Calculated properties

Task: estimate the optB86b-vdW result for ErKTe2 (R-3m).
Answer: E_f -1.41 eV/atom